Computed values

Ba$_{3}$YPd$_{2}$O$_{9}$ (P6$_{3}$/mmc); r2SCAN meta-GGA; plasma frequency 0.76 eV; rms Fermi velocity 0.82 ×10⁵ m/s; resistivity times mean free path 78.3 ×10⁻¹⁶ Ω m²; lowest plasma frequency 0.55 eV; highest plasma frequency 1.05 eV; resistivity times mean free path along best axis 44.4 ×10⁻¹⁶ Ω m²
In$_{5}$AtBr$_{4}$ (C2/m); r²SCAN+rVV10 shifted to the HSE06 gap; refractive index at 589 nm (at 57° from c) 3.28; refractive index at 589 nm (at 31° from a) 3.49; refractive index at 589 nm (along b) 3.69
Ba$_{12}$InC$_{18}$H$_{4}$ (C2/m); r²SCAN+rVV10; log moment slope with log volume 1.02; hydrostatic bulk modulus 44.4 GPa
CoNiRh$_{2}$ (P4/mmm); r2SCAN meta-GGA; permittivity at 633 nm (ε1) -15; permittivity at 633 nm (ε2) 32
Ga$_{2}$Al$_{4}$O$_{9}$ (P$\bar{3}$c1); r²SCAN shifted to the HSE06 gap; onset of direct absorption at 1 per μm 6.72 eV; calculated onset above band gap 0.09 eV; onset of direct absorption at 10 per μm 7.33 eV; direct absorption at 589 nm 0.00 per μm; efficiency of an ideal solar cell 0.5 μm thick by direct absorption 0.0 %
LiTlTeS₃ (Cmcm); r2SCAN meta-GGA; states at Fermi level with spin-orbit coupling 0.09 per eV per atom
Li$_{2}$NbCl$_{6}$ (Pnnm); r2SCAN meta-GGA; energy above hull 22 meV/atom; cohesive energy 3.69 eV/atom; density 2.64 g/cm³
Pb$_{2}$Hg$_{4}$O(NO$_{3}$)$_{6}$ (Fd$\bar{3}$m); HSE06 hybrid DFT; calculated least direct gap 3.50 eV; calculated band gap with spin-orbit coupling 3.48 eV; calculated least direct gap with spin-orbit coupling 3.48 eV
CrFeSb$_{4}$ (P2/m); r2SCAN meta-GGA; calculated band gap 0.00 eV
La$_{2}$MgNi$_{2}$ (Immm); r2SCAN meta-GGA; energy of formation -0.20 eV/atom
CaSc2S4 (Fd-3m); r2SCAN meta-GGA; distance to the next valence band 0.00 eV
La6IrSb2 (P-62m); r²SCAN+rVV10; magnetisation 0.075 T; spin polarisation at Fermi level -31 %
FrSeO$_{2}$Cl (P2$_{1}$/m); r²SCAN+rVV10; electron mass (along a) 0.24 m_e; electron mass (along b) 3.7 m_e; electron mass (normal to the ab plane) 15 m_e
NaLuCu$_{2}$P$_{2}$ (P$\bar{3}$m1); r2SCAN meta-GGA; energy of formation -0.82 eV/atom
Ta$_{2}$MoRh (Fm$\bar{3}$m); r2SCAN meta-GGA (remark: metallic, and in good metals electrons carry most of the heat); electronic thermal conductivity by Wiedemann Franz at 300 K 24 W/(m K); bulk over shear modulus 2.38; longitudinal sound speed 5.21 km/s; transverse sound speed 2.70 km/s; mean sound speed 3.02 km/s; Debye temperature 356 K; minimum lattice thermal conductivity 0.92 W/(m K)
Sc5NiPt4 (P4/mmm); r2SCAN meta-GGA; field gradient Vzz (Ni) 0.19 ×10²¹ V/m²; field gradient's asymmetry (Ni) 0.00; quadrupole coupling size (Ni) 0.729 MHz; highest NQR line (Ni) 0.365 MHz
RuAl$_{3}$ (Cmcm); r2SCAN meta-GGA; bulk modulus 138 GPa
Pb2O3 (Cmcm); r²SCAN+rVV10; distance to the next valence band 0.00 eV
YSe (P$\bar{6}$m2); HSE06 hybrid DFT; sizes of the largest moments within atomic spheres (Y) 0.34 μB
BaLaAgTe3 (P21/m); r²SCAN+rVV10; gap slope with pressure -55.1 meV/GPa; calculated gap slope with log volume 1.88 eV; calculated least direct gap slope with log volume 1.15 eV; hydrostatic bulk modulus 34.2 GPa
Cu2Ti3Nb(PO4)6 (R3); r²SCAN+U; nearest neighbours (P–O) 1.50 Å; nearest neighbours (Ti–O) 1.90 Å; nearest neighbours (Nb–O) 1.95 Å; nearest neighbours (Cu–O) 2.27 Å
KFeMo$_{2}$O$_{8}$ (P$\bar{3}$m1); r²SCAN+U shifted to the HSE06 gap; refractive index at 589 nm (across c) 1.98; refractive index at 589 nm (along c) 2.00
ScAlCr$_{2}$O$_{6}$ (R3); r²SCAN+U; hole mass (in the ab plane) 7.7 m_e; hole mass (along c) 3.7 m_e
Sr$_{2}$CaPd$_{4}$Ga$_{3}$ (P$\bar{4}$m2); r2SCAN meta-GGA; permittivity at 633 nm (ε1) -7.7; permittivity at 633 nm (ε2) 10
CaCuIn$_{2}$ (Cmcm); r2SCAN meta-GGA; interband ε2 (3 eV) 15; interband ε2 (5 eV) 4.7
NiH$_{6}$I$_{2}$ (C2/m); r²SCAN+rVV10; mean Bader charge (Ni) 0.41 e; mean Bader charge (H) -0.01 e; mean Bader charge (I) -0.17 e
SrCaSi2 (Pmc21); r2SCAN meta-GGA (remark: metallic, and in good metals electrons carry most of the heat); bulk over shear modulus 1.37; longitudinal sound speed 5.82 km/s; transverse sound speed 3.54 km/s; mean sound speed 3.91 km/s; Debye temperature 395 K; minimum lattice thermal conductivity 0.82 W/(m K)
CaPd$_{5}$As$_{2}$ (Immm); r2SCAN meta-GGA; energy of formation -0.61 eV/atom
Ca$_{2}$Cu$_{5}$Al$_{12}$ (R$\bar{3}$m); r2SCAN meta-GGA; states at the Fermi level per eV per atom of its element (Ca 3d) 0.26; states at the Fermi level per eV per atom of its element (Cu 3d) 0.089; states at the Fermi level per eV per atom of its element (Al 3p) 0.23
C$_{16}$H$_{8}$N$_{6}$ (P2$_{1}$/c); r²SCAN+rVV10; mean Bader charge (C) 0.26 e; mean Bader charge (H) 0.10 e; mean Bader charge (N) -0.83 e
PbZrO$_{3}$ (Imma); HSE06 hybrid DFT; calculated least direct gap 3.29 eV; calculated band gap with spin-orbit coupling 2.82 eV; calculated least direct gap with spin-orbit coupling 2.98 eV
NaLaBe$_{2}$H$_{8}$ (P$\bar{3}$); r2SCAN meta-GGA; hole mass (in the ab plane) 1.2 m_e; hole mass (along c) 7.9 m_e